DFT results

DFT-LDA predicts that Te on the Cu site (Te_Cu) in cubic Cu3AsS4 in P-43m (substituted fraction x = 1/12) (remark: doubtful: it includes the strain energy of another functional's geometry) has a substitution energy of 2.67 eV. r2SCAN+SOC predicts that B on the Si site (B_Si) in monoclinic Cu2SiS3 in Cc (substituted fraction x = 1/6) (remark: doubtful: it includes the strain energy of another functional's geometry) has a substitution energy of 0.85 eV. AM05 predicts that Te on the P site (Te_P) (site 1 of 2) in monoclinic Al3PAs2 in Pm (substituted fraction x = 1/8) (remark: doubtful: it includes the strain energy of another functional's geometry) has a substitution energy of 1.19 eV. GGA-PBEsol predicts that Si on the Al site (Si_Al) in cubic titanium trialuminide (substituted fraction x = 1/48) has a substitution energy of 0.22 eV. BEEF-vdW predicts that Na substituting for Ta in ZnTa2O6 in P42/mnm (1 in 8) (remark: doubtful: it includes the strain energy of another functional's geometry) has a substitution energy of 12.59 eV. r²SCAN gives Sn on the Bi site (Sn_Bi) (5-fold site) in orthorhombic Ba2SrPd4Bi3 in C222 (substituted fraction x = 1/9) a substitution energy of -0.25 eV. PET-OMat-S (machine-learned potential) gives Se substituting for As (site 3 of 6) in GaAl3B2As6 in P3m1 (1 in 24) a substitution energy of -0.25 eV. r2SCAN+SOC predicts that Pd on the Rh site (Pd_Rh) in cubic Rh2CuSi in Fm-3m (substituted fraction x = 1/16) (remark: doubtful: it includes the strain energy of another functional's geometry) has a substitution energy of 0.20 eV. HSE gives Pb substituting for Y in ThSi2-type YSi2 in I41/amd (1 in 10) a substitution energy of 3.91 eV. BLYP gives Bi on the In site (Bi_In) (site 3 of 3) in hexagonal Pt3In2 in P6_3/mmc (substituted fraction x = 1/16) (remark: doubtful: it includes the strain energy of another functional's geometry) a substitution energy of 1.33 eV. DFT-LDA predicts that Cl substituting for Se in YScSe2 in R-3m (1 in 14) (remark: doubtful: it includes the strain energy of another functional's geometry) has a substitution energy of 0.73 eV. r²SCAN predicts that Rh on the Co site (Rh_Co) in cubic TaIrCo4 in F-43m (substituted fraction x = 1/16) (remark: doubtful) has a substitution energy of 0.37 eV. DFT-LDA predicts that Cd on the Ga site (Cd_Ga) (site 3 of 3) in monoclinic Ga3Al5P5As3 in Cm (substituted fraction x = 1/6) has a substitution energy of 1.43 eV. r²SCAN predicts that In substituting for Cd in NaTlCdTe2 in C2/m (1 in 6) has a substitution energy of 0.76 eV. HSE gives S on the O site (S_O) (next to 2 Ge and 1 Sn) in orthorhombic SnGeO4 in Cmmm (substituted fraction x = 1/16) (remark: doubtful: it includes the strain energy of another functional's geometry) a substitution energy of 4.05 eV. r²SCAN gives vanadium on the Mo site in cubic TaNbMoCr in F-43m (substituted fraction x = 1/8) a substitution energy of 0.31 eV. r²SCAN gives Tl on the Sn site (Tl_Sn) in orthorhombic Nb2FePtSn2 in Fdd2 (substituted fraction x = 1/8) (remark: doubtful) a substitution energy of 1.62 eV. r²SCAN predicts that As substituting for Se (site 2 of 3) in Cd8SSe3Te4 in P3m1 (1 in 9) has a substitution energy of 2.00 eV. MACE-MPA-0 (machine-learned potential) gives In on the Sn site (In_Sn) in monoclinic SnGeS2Se2 in P2_1/m (substituted fraction x = 1/4) (remark: doubtful: it includes the strain energy of another functional's geometry) a substitution energy of 0.15 eV. GGA-PBEsol predicts that Sb on the Si site (Sb_Si) in tetragonal MgLaRhSi2 in I-4m2 (substituted fraction x = 1/10) has a substitution energy of -0.02 eV. GGA-PBEsol gives Mn substituting for Fe in Sr3HfFe2O9 in P-3m1 (1 in 6) (remark: doubtful) a substitution energy of -1.43 eV. r²SCAN gives Rh on the Zr site (Rh_Zr) in cubic perovskite BZO (substituted fraction x = 1/7) (remark: doubtful: two programs disagree under PBEsol) a substitution energy of 8.87 eV. OFR2 gives Nb on the Ta site (Nb_Ta) (next to 4 Mo and 4 W) in orthorhombic Ta4W3Mo in Pmmm (substituted fraction x = 1/16) (remark: doubtful: it includes the strain energy of another functional's geometry) a substitution energy of 0.11 eV. r²SCAN gives Ge on the In site (Ge_In) in hexagonal indium bismuthide in P-6m2 (substituted fraction x = 1/18) (remark: doubtful) a substitution energy of 0.39 eV.